DFT results

aqueous conversion of [Co(C2H4NO2)(H2O)4]⁺ (octahedral, quartet, ligand bound by 1 O on N and 1 carbonyl O, protonated at amide N) to [Co(C2H4NO2)(H2O)3]⁺ (trigonal bipyramidal, quartet, ligand bound by 1 O on N and 1 carbonyl O, protonated at amide N), balanced by liquid water; ligand, in any protonation state: acetohydroxamate; PBE0-D3(BJ)/SMD//B3LYP-D4 with no outer waters (remark: not checked against measurements); standard Gibbs free energy change at 25 °C 5.7 kJ/mol
aqueous conversion of [Cu(C2H3N3)2(H2O)3]²⁺ (square pyramidal, doublet, ligand bound by 2 ring N, protonated at ring N ×2) to [Cu(C2H3N3)2(H2O)4]²⁺ (octahedral, doublet, ligand bound by 2 ring N, protonated at ring N ×2), balanced by liquid water; ligand, in any protonation state: 1,2,4-triazole; PBE0-D3(BJ)/SMD//B3LYP-D4 with no outer waters (remark: not checked against measurements); standard Gibbs free energy change at 25 °C 10.4 kJ/mol
aqueous conversion of [Ge(C4H4O6)(OH)2(H2O)] (trigonal bipyramidal, singlet, ligand bound by 1 alcohol O and 1 carboxyl O, protonated at alcohol O and carboxyl O) to [Ge(C4H4O6)(OH)2] (tetrahedral, singlet, ligand bound by 1 alcohol O and 1 carboxyl O, protonated at alcohol O and carboxyl O), balanced by liquid water; ligand, in any protonation state: L-tartrate; PBE0-D3(BJ)/SMD//B3LYP-D4 with no outer waters (remark: not checked against measurements); standard Gibbs free energy change at 25 °C 12.1 kJ/mol
aqueous conversion of [WO2(C3H3O4)2(H2O)] (distorted octahedral, singlet, ligand bound by 3 carboxyl O, protonated at carboxyl O ×2) to [WO(C3H2O4)(C3H3O4)(OH)] (octahedral, singlet, ligand bound by 4 carboxyl O, protonated at carboxyl O), balanced by liquid water; ligand, in any protonation state: malonate; PBE0-D3(BJ)/SMD//B3LYP-D4 with no outer waters (remark: not checked against measurements); standard Gibbs free energy change at 25 °C -6.8 kJ/mol